Within r2SCAN meta-GGA, the Σ11 (113) STGB with a [1-10] tilt axis in fcc Au (remark: not checked against measurements) is found to have a W_sep of 2.00 J/m2.
Within ωB97M-V//ωB97X-D3(BJ), gaseous AlMe3(NCMe) (name: (acetonitrile)trimethylaluminium) (remark: not checked against measurements) is found to have a vertical ionization energy of 8.65 eV, an adiabatic IP of 7.66 eV, an AEA of 0.44 eV and a VDE of the anion of 1.95 eV.
TiGeSb in P4/nmm (r2SCAN structure) was studied in r²SCAN + spin-orbit coupling, where its Sharvin conductance per unit area through the (001) plane equals 0.250 ×10¹⁵ S/m², its Sharvin conductance per unit area through the (100) plane equals 0.551 ×10¹⁵ S/m², its Sharvin conductance per unit area through the (110) plane equals 0.473 ×10¹⁵ S/m², its Sharvin conductance per unit area through the (101) plane equals 0.508 ×10¹⁵ S/m² and its Sharvin conductance per unit area through the (111) plane equals 0.464 ×10¹⁵ S/m².
Within r²SCAN+rVV10 with HSE06 band edges, a Ru interstitial in zinc-blende InP in F-43m (each chemical potential set to the energy per atom of the pure element) (remark: a lower state may be missing; not checked against measurements) is found to have a midgap formation energy of 3.03 eV and a stable charge state q at midgap E_F of 1 e.
Within r2SCAN meta-GGA, a free-standing 1.1 nm thick (111) film of TiN in Fm-3m (9 atomic layers, both faces Ti-terminated, 300 K, current along [10-1]) (remark: not checked against measurements; magnetic here, unlike the bulk, perhaps spuriously) is found to have a Sharvin conductance per unit width with E_F shifted by -0.2 eV of 8.30 G₀/nm, a Sharvin conductance per unit width with E_F shifted by -0.1 eV of 9.04 G₀/nm, a Sharvin conductance per unit width with E_F shifted by +0.1 eV of 9.56 G₀/nm and a Sharvin conductance per unit width with E_F shifted by +0.2 eV of 11.0 G₀/nm.
Within a collision-limit estimate on r²SCAN-D4//PBE0-D3(BJ), the gas-phase reaction SrH2 → SrH + H (remark: not checked against measurements) is found to have a common logarithm of an upper bound on the high-pressure-limit rate constant in s⁻¹ at 200 °C of -10.1, a common logarithm of an upper bound on the high-pressure-limit rate constant in s⁻¹ at 300 °C of -5.6 and a common logarithm of an upper bound on the high-pressure-limit rate constant in s⁻¹ at 400 °C of -2.5.
Within PBE0-D3(BJ)/SMD//B3LYP-D4 with no outer waters, the reaction of [Hg(NH3)3(H2O)2]²⁺ with NH3 in water to give [Hg(NH3)4]²⁺ and 2 H2O (remark: the same calculation in ωB97M-V/SMD missed its lab check; the method's mean absolute error on like measurements is 8.8 log units) is found to have a base-10 logarithm of the binding constant K at 25 °C of 5.2.
A substitutional Re impurity at the Ga site in InGaZnO4 in P2/m (Ga and Zn ordered in rows, charge +3, spin 1/2, about Cs symmetry, nucleus: Zn with 4 O at 1.91 to 2.10 Å, 3.34 Å from the atom with the most spin, mean of 2 alike) was studied in DD-PBE0 on HSE06 geometries (remark: the isotropic part lacks core polarization), where its ⁶⁷Zn isotropic hyperfine interaction A_iso equals 1.91 MHz and its Zn-67 anisotropic HFCC A_dip (A∥ = A_iso + 2A_dip) equals 0.14 MHz.
A surface Ru atom (bonded to H, 6 Al and 4 Ru, and to C and Zn of the adsorbate; 0.2 Å above the adsorbate-free surface's top heavy atom; one of 2 alike) beside intact adsorbed ZnEt2 on bare RuAl(110) (coverage 1.00 per nm²) was studied in r²SCAN ΔSCF on r²SCAN+rVV10 geometries (remark: its lab check passed, but had no case like this; its calibration, in a metal, may not carry over; at best metastable, as a reacted form is lower), where its Ru 3d5/2 core-level binding energy (CLBE, Fermi-level reference, aligned to one measured peak) equals 278.96 eV.
The reaction [C4H9S]* + Mo(NMe2)4 → NMe2* + [C4H9S]Mo(NMe2)3 (Mo(NMe2)4 = tetrakis(dimethylamido)molybdenum) at a full inhibitor layer of butanethiol (bound by BuSH → C4H9S* + ½ H2; 5.9 per nm²), less one molecule per cell, on bare Mo(110) (1.54 nm² cell, gas at 10 Pa) was studied in transition-state theory on rev-vdW-DF2//r²SCAN+rVV10 (remark: not checked against measurements; from a constrained structure, not a true saddle; its electronic state is in doubt; the final products' energy is unknown; with estimated vibrations), where its log10(net TOF / s⁻¹) at 150 °C, without competing reactions equals -80.5, its log10(net TOF / s⁻¹) at 250 °C, without competing reactions equals -66.2 and its log10(net TOF / s⁻¹) at 350 °C, without competing reactions equals -56.4.
Within transition-state theory on rev-vdW-DF2//r²SCAN+rVV10, the reaction HfCp(NMe2)3 → Hf(C5H5)(NMe2)2* + NMe2* (HfCp(NMe2)3 = (cyclopentadienyl)tris(dimethylamido)hafnium) at a full inhibitor layer of 1,3-dimethylimidazol-2-ylidene (bound by IMe → C5H7N2* + ½ H2; 3.4 per nm²) on clean (111) surface of copper (10 Pa gas pressure, 1.48 nm² cell) (remark: not checked against measurements; a surface atom is drawn up, over an unknown barrier; from a constrained structure, not a true saddle; the final products' energy is unknown; with estimated vibrations) is found to have a log10(net TOF / s⁻¹) at 150 °C, without competing reactions of -37.7, a log10(net TOF / s⁻¹) at 250 °C, without competing reactions of -31.6 and a log10(net TOF / s⁻¹) at 350 °C, without competing reactions of -27.4.
H2O adsorbed on a full inhibitor layer of acetic acid (bound by AcOH + OH* → C2H3O2* + H2O; 3.4 per nm²) on amorphous WO3 with 4.1 OH per nm² (a model of tungsten's native oxide) (1.46 nm² cell, gas at 10 Pa) was studied in transition-state theory on r²SCAN+rVV10 (remark: this method missed its lab check on layers' densities and losses; one patch of a glass that a learned potential made), where its base-10 logarithm of the equilibrium fractional coverage of the intact adsorbate at 250 °C, without reactions equals -4.4.
The vacancy–vacancy complex (V_Si–V_C) in 4H-SiC in P6_3mc (4H polytype, charge +1, spin 3/2, on the hexagonal site of C and the hexagonal site of Si, about C3v symmetry, nucleus: C with 4 Si at 1.88 to 1.89 Å, 2.91 Å from the atom with the most spin, mean of 6 alike) was studied in r²SCAN on HSE06 geometries (remark: a state with opposed spins is lower; not HSE06's ground state; in a test radical the isotropic part was over 25% off the all-electron value), where its isotropic ¹³C hyperfine coupling constant equals 7.62 MHz and its axial component b of the carbon-13 hyperfine tensor (A∥ = a + 2b) equals 1.73 MHz.
Sr2TiO4 in the Ruddlesden-Popper structure with lanthanum on strontium sites and scandium on titanium sites (1 La and 1 Sc in 4 formula units) (most favorable arrangement found, P1 symmetry, no external stress) was studied in r²SCAN+rVV10 (remark: not checked against measurements), where its O weight at the valence band maximum (VBM) equals 0.95 and its titanium character of the conduction-band-edge states equals 0.95.
Within r²SCAN ΔSCF on r²SCAN+rVV10 geometries, an N atom (in Cl2H2NZr; bonded to 2 H and Zr) of the adsorbed product of the step N-ZrCl3* + NH3 → N-ZrCl2(NH2)* + HCl (earlier: ZrCl4 binds at N-H and loses Cl as HCl) on β-Si3N4(0001) surface with 6.0 NH2 and 6.0 NH groups per nm² (0.67 nm⁻² coverage) (remark: its lab check passed, but had no case like this; the product may have lower forms) is found to have a N 1s core-level binding energy (CLBE, from the surface's pre-adsorption vacuum level, aligned to one measured peak) of 400.88 eV, a N 1s CLS relative to the substrate component of 0.46 eV, an initial-state contribution to the substrate-referenced nitrogen 1s binding-energy shift of -0.03 eV and a relaxation contribution to the N 1s chemical shift with respect to the substrate peak of 0.49 eV.
A Si atom (bonded to 2 N at 1.75 to 1.82 Å and 2 Si at 2.30 to 2.47 Å; 0.8 Å from the defect's centre; 3.9 Å into the amorphous Si3N4 from the interface at the Ga face (0001) of GaN) at an N vacancy (charge -1; 3.7 Å into the amorphous Si3N4 from the interface at the Ga face (0001) of GaN) in a stack of Si3N4 on the polar planes of GaN was studied in HSE06 ΔSCF (remark: atoms' shifts narrowly missed their lab check; one small model of the interface; includes a wider rearrangement of the stack; atoms move off their sites; the frozen core made Si's shifts 12% too large in test molecules), where its defect-induced shift in the Si 2p binding energy of the same atom equals -1.96 eV.
Within scalar-relativistic r²SCAN, the isolated neutral Ge–Hf diatomic system (lowest electronic state found, head-on collision, vs. center-of-mass energy) (remark: not checked against measurements) is found to have a distance of closest approach r_0 at E = 300 eV of 0.885 Å, a distance of closest approach r_0 at E = 1000 eV of 0.661 Å and a distance of closest approach r_0 at E = 3000 eV of 0.4854 Å.
InMe3 adsorbed on α-cristobalite SiO2(101) with 2.4 OSiMe3 and 2.4 OH per nm² (coverage 0.61 per nm², intact) was studied in r²SCAN+rVV10 (remark: distant slab atoms move, so it may depend on the cell's size; one of several forms of this termination), where its shortest bond from adsorbate In to surface O equals 2.42 Å and its largest change in In–C bond distance upon adsorption equals 0.020 Å.
Within r2SCAN meta-GGA, an O atom (bonded to 4 Zn; 3.62 Å from the defect) at interstitial H (charge -1; as H on metal; nearest metals Zn at 1.6 Å, Zn at 1.7 Å, Zn at 2.9 Å, Ga at 3.0 Å and Zn at 3.2 Å) in a-Ga-Zn-O (cation ratio Ga:Zn = 1:2) (remark: not checked against measurements; a learned potential made the glass; usually not the lowest form at this charge; without the cell's charged background, about 0.2 eV higher per unit of positive charge; with the core hole its sign may differ) is found to have an initial-state contribution to the O 1s binding energy shift from the average over O atoms in the defect-free film of 0.17 eV and an initial-state O 1s core-level binding energy shift relative to the same atom in the defect-free structure of -0.04 eV.
Within DFT (PBEsol), the band of the rock of CH3 bonded to C (the higher in wavenumber of 2 such; 3 modes per cell) at the reacting site after the step O-H* + Hf(MeCp)2Me(OMe) → O-Hf(MeCp)2(OMe)* + CH4 on OH-terminated α-Al2O3(0001) with 15.3 bridging OH nm⁻² (computational cell 1.4 nm² in area) (remark: not checked against measurements; the product may have lower forms; rough, from few k-points) is found to have an I_IR per cell (in-plane, x + y) of 17 km/mol.
Within B3LYP-D4/C-PCM, the first transition state in the aqueous cleavage of the Ga-O bond of Ga(OH)2(H2O)-OGa(OH)2(H2O) (a cluster model of Ga2O3) by oxalic acid (3 further explicit waters, etchant at 1 mol/L, a path on which the metal first binds the new group; at this point: Ga-O forms) is found to have a Ga–O_LG distance (LG: leaving group) of 1.899 Å, an absolute value of the imaginary frequency of 51 1/cm, a length of the forming Ga–O bond of 3.230 Å and an angle between the forming bond and the leaving-group bond of 79 °.
Within r2SCAN meta-GGA, a substitutional Au impurity at the Hf site in monoclinic HfO2 in P2_1/c (charge -1, atom: Au with 4 O at 1.96 to 2.03 Å, part of the defect) is found to have a ground-state partial charge on gold from Bader analysis of 1.18 e.
wurtzite ZnO with Na on 8.33% of the cation sites and Y on 8.33% of the cation sites (stress-free, one quasi-random Zn40Na4Y4O48 cell) was studied in r²SCAN+rVV10, where its volume per cation equals 24.66 Å^3, its c/a lattice parameter ratio equals 1.569 and its mean dimensionless internal parameter, u equals 0.3898.
Within r2SCAN meta-GGA, the vacancy–C complex (V_B–C_B) in BN in F-43m (lowest-energy configuration for each charge state) (remark: not checked against measurements) is found to have a relaxation volume at charge -2, Fermi level at the top of the valence band of 1.4 Å^3, a V_rel (q = -2, E_F = CBM) of 0.3 Å^3, a biaxial strain coefficient of the defect formation energy ((001) plane, tensile positive), lowest value over all orientations, charge state -2, Fermi energy at the valence-band edge of -79 meV/%, a maximum dE_f/dε over defect orientations for biaxial tensile strain in the (001) plane, q = -2, E_F at the VBM of -40 meV/%, a minimum ∂E_form/∂ε over orientations, uniaxial tension along [110] with lateral relaxation, charge state -2, Fermi level at E_v of -51 meV/% and a strain coefficient of the formation energy (tension positive) for uniaxial loading along [110] with free lateral relaxation, most positive over orientations, charge -2, Fermi level at E_V of -20 meV/%.